NiSi (space group Pnma), isolated 0.67 nm thick (010) slab, 4 atomic layers, with 3.5 F atoms/nm² adsorbed in an ordered layer on the top face, 300 K, current along [100]; r2SCAN meta-GGA (remark: not checked against measurements); ballistic conductance normalised to width: 4.50 G₀/nm; Sharvin conductance per unit cross section G_Sh/A: 0.522 ×10¹⁵ S/m²; bulk-normalized ballistic conductance per area: 0.807; (σ/τ)/(σ/τ)_bulk at equal constant τ: 0.480; fraction of the adsorbate-free film's ballistic conductance along the same lattice direction: 0.766
Cu (space group Fm-3m), substitutional Al-Cl pair (both on Cu sites), 108-site supercell, 3.77 Å apart, on lattice sites 3.57 Å apart, sharing 4 host neighbours; r2SCAN meta-GGA (remark: this method missed its lab check on indium's pairs in Cu and Ag); binding energy E_b (positive values indicate an attractive interaction): 0.005 eV